Simulation summary

| Crystal | Symmetry | Case | Method | Remark | Formation energy E_f [eV] |
|---|---|---|---|---|---|
| MoW3SSe7 | Pm | neutral V_Se (site 6 of 7), vs. pure elements, 24 atoms/cell | SevenNet-0 (machine-learned potential) | doubtful: it includes the strain energy of another functional's geometry | 2.60 |
| Al7Ag4 | P1 | neutral N_i, Al-rich environment, 33 atoms per supercell | r²SCAN+rVV10 | doubtful: it includes the strain energy of another functional's geometry | -0.83 |
| TlSnCl3 | P-1 | neutral Sn interstitial, 30-atom cell, from the pure elements | PET-OMat-S (machine-learned potential) | doubtful: it includes the strain energy of another functional's geometry | 1.92 |
| ordered Zr3In0.5Al0.5 | Pm-3 | neutral V_In, vs. pure elements, 32 atoms/cell | SevenNet-l3i5 (machine-learned potential) | - | 2.54 |
| CuCa4 | Pm-3m | neutral V_Ca (12-fold site), Cu-rich environment, 40 atoms per supercell | DFT (PBEsol) | - | 0.81 |
| AlInCu2SSe3 | P1 | neutral Cu_Al, vs. pure elements, 40 atoms/cell | r²SCAN+rVV10 | doubtful: it includes the strain energy of another functional's geometry | 2.35 |
| Ni4YAs2 | P42/mnm | neutral V_As, vs. pure elements, 28 atoms/cell | r²SCAN+rVV10 | doubtful: it includes the strain energy of another functional's geometry | 3.19 |
| Al8CoRu7 | Cmmm | neutral V_Al (next to 8 Ru), vs. pure elements, 32 atoms/cell | DFT (PBEsol) | - | 4.60 |